HSE06 gives a (11-20) slab of InBi (indium bismuthide) (space group P-6m2) (thickness t = 8.6 Å) (remark: doubtful) a density of states within about 0.2 eV of the Fermi energy of 0.433 states/eV per atom.

PBEsol gives BiIn3Se (space group P2_1/m) a formation energy of -0.12 eV/atom.

r2SCAN predicts that HfTi4W (space group Cmmm) has a V/N of 17.9 A^3/atom.

BLYP gives CuInNbRh(110) (space group F-43m) (thickness t = 11.1 Å) (remark: doubtful: it includes the strain energy of another functional's geometry) a surface formation energy of 1.17 J/m2.

r2SCAN gives tin on the gallium site in Ga2Ir2La (space group I4/mmm) (1 out of 10) a density of states within about 0.4 eV of the Fermi energy of 0.429 states/eV per atom.

HSE06 gives Ba5Ca4Sr4 (space group P-1) a density of states within about 0.4 eV of the Fermi energy of 1.127 states/eV per atom.

PET-MAD-S 1.6 (machine-learned potential) gives Al2Hf3 (space group P4_2/mnm) a V/N of 19.5 A^3/atom.

PET-OMat-S (machine-learned potential) predicts that Mg2ZnCdS3Se (space group P4/mmm) has a formation energy of -0.88 eV/atom.

r2SCAN predicts that a neutral strontium vacancy (10-fold site) in Au2NSr4 (space group I4/mmm) (supercell size: 35 atoms, reference: pure elements) has a defect formation energy of 1.87 eV.

HSEsol predicts that Au5Ta(010) (space group Amm2) (thickness t = 7.0 Å) (remark: doubtful: it includes the strain energy of another functional's geometry) has a surface formation energy of 1.44 J/m2.

LDA predicts that a neutral S-on-Zn antisite (site 2 of 6) in Zn2STe (space group Cm) (36-atom cell, from the pure elements) (remark: doubtful: it includes the strain energy of another functional's geometry) has a defect formation energy of 2.22 eV.

PBEsol gives Lu2Ge2O7 (lutetium pyrogermanate) (space group C2/m) a theoretical direct gap Eg,dir of 3.773 eV.

rVV10 predicts that Pt3S2Se6Sn (space group Pm) has a formation energy of -0.37 eV/atom.

PBEsol predicts that the (010) surface of SnGeTe2 (space group Cm) (10.7 Å film) has an E_vac − E_CBM of 4.21 eV.

r2SCAN gives Ge3Ru2 (space group P-4c2) a me* of 1.96 m_e.

EAM (force field) gives TaW4(100) (space group I4/m) (thickness t = 7.1 Å) a surface formation energy of 2.78 J/m2.

HSE06 gives Bi5Sb7(010) (space group Cm) (thickness t = 19.9 Å) an E_vac − E_CBM of 4.13 eV.

r2SCAN predicts that Ba4F4IrRh3Sb4 (space group I-42m) has a formation energy of -2.06 eV/atom.

r2SCAN gives silicon on the palladium site in A15 PdV3 (with 25% silicon) a density of states within about 0.4 eV of the Fermi energy of 0.926 states/eV per atom.

rMS-RPBEl gives a neutral indium vacancy in In3Sb3Sc10 (space group P-62m) (supercell size: 32 atoms, reference: pure elements) (remark: doubtful: it includes the strain energy of another functional's geometry) a defect formation energy of 2.52 eV.

MACE-MPA-0 (machine-learned potential) predicts that bismuth on the tin site in Au4In2SbSn (space group I4/mmm) (1 out of 4) has a substitution energy E_sub of 0.25 eV.

HSE06 predicts that AgCo2Ni(100) (space group I4/mmm) (thickness t = 7.1 Å) has a vacuum work function of 3.92 eV.

PBEsol gives HfMn2P2(100) (space group I4/mmm) (thickness t = 3.8 Å) a surface formation energy of 2.10 J/m2.

HSE06 gives Pt7VZn (space group Imm2) a V/N of 14.7 A^3/atom.